DFT results

Crystal & Symmetry & Theory & Remark & Result \\
\hline
MoRh2Cu & Pmmn & r²SCAN & - & stiffness coefficient c$_{11}$ 439 GPa; stiffness coefficient c$_{12}$ 143 GPa; stiffness coefficient c$_{13}$ 203 GPa; stiffness coefficient c$_{22}$ 441 GPa; stiffness coefficient c$_{23}$ 183 GPa; stiffness coefficient c$_{33}$ 405 GPa \\
LaZrPd6 & P4/mmm & r²SCAN & - & stiffness coefficient c$_{11}$ 221 GPa; stiffness coefficient c$_{12}$ 106 GPa; stiffness coefficient c$_{13}$ 108 GPa; stiffness coefficient c$_{33}$ 214 GPa; stiffness coefficient c$_{44}$ 66.1 GPa; stiffness coefficient c$_{66}$ 72.9 GPa \\
orthorhombic caesium calcium iodide & Pnma, no. 62 & r2SCAN+rVV10 & - & stiffness coefficient c$_{11}$ 27.5 GPa; stiffness coefficient c$_{12}$ 12.3 GPa; stiffness coefficient c$_{13}$ 15.3 GPa; stiffness coefficient c$_{22}$ 33.2 GPa; stiffness coefficient c$_{23}$ 13.4 GPa; stiffness coefficient c$_{33}$ 20.6 GPa \\
Pt$_{2}$AuSi$_{4}$ & R$\bar{3}$m, no. 166 & r²SCAN & elastically unstable & stiffness coefficient c$_{11}$ 184 GPa; stiffness coefficient c$_{12}$ 146 GPa; stiffness coefficient c$_{13}$ 94.3 GPa; stiffness coefficient c$_{33}$ 315 GPa; stiffness coefficient c$_{44}$ -37.8 GPa; stiffness coefficient c$_{14}$ -23.7 GPa \\